DFT-HSE06 predicts that PbSn2O6 (space group Pbcn) (carriers: electrons, level: amset-hse06, length: 40, thickness: 5, oxide: 1.5, gates: 1, supply: 1, off: -10) has a NMOS subthreshold slope of 65 mV per decade, a NMOS DIBL of 27 mV/V, a μ_n along the channel of 339 cm² V⁻¹ s⁻¹ and a polar optical phonon scattering rate of channel electrons of 28.2 per ps.